{"formula": "TlCu3Co4O12", "sg": "Im-3", "xc": "r2SCAN+U", "electron band mass [m0]": 2.80}
{"formula": "CsLiThF6", "sg": "P312", "xc": "r2SCAN", "electron band mass [m0]": 0.72}
{"formula": "Cu2HfTe2Se", "sg": "C2/m", "xc": "r2SCAN", "electron band mass [m0]": 0.61}
{"formula": "K4Mg2SnGe", "sg": "Amm2", "xc": "r2SCAN", "electron band mass [m0]": 0.19}
{"formula": "C15H21BrO", "sg": "P2_1", "xc": "r2SCAN+rVV10", "electron band mass [m0]": 6.70}
{"formula": "C28H16N4O2S2", "sg": "P-1", "xc": "r2SCAN+rVV10", "electron band mass [m0]": 1.30}
{"formula": "AgGa5Se4S4", "sg": "P-42m", "xc": "r2SCAN", "electron band mass [m0]": 0.23}
{"formula": "Al5C3N", "sg": "P6_3/mmc", "xc": "r2SCAN", "electron band mass [m0]": 0.37}
{"formula": "Bi3B7O12", "sg": "P-1", "xc": "r2SCAN", "electron band mass [m0]": 0.80}
{"formula": "Rb3OsO4(OH)2", "sg": "P2_1/m", "xc": "r2SCAN", "electron band mass [m0]": 31.00}
{"formula": "RbAuSiH6", "sg": "P1", "xc": "r2SCAN", "electron band mass [m0]": 0.83}
{"formula": "Rb2Mg(CO3)2", "sg": "R-3m", "xc": "r2SCAN", "electron band mass [m0]": 1.40}
{"formula": "LiHgBr3", "sg": "Cmc21", "xc": "r2SCAN+rVV10", "electron band mass [m0]": 0.47}
{"formula": "Pu(OH)2Br", "sg": "P2_1/m", "xc": "r2SCAN", "electron band mass [m0]": 7.30}
{"formula": "Zn2NBr", "sg": "Pnma", "xc": "r2SCAN", "electron band mass [m0]": 0.25}
{"formula": "C12H8CdN2O3S2", "sg": "P-1", "xc": "r2SCAN+rVV10", "electron band mass [m0]": 3.10}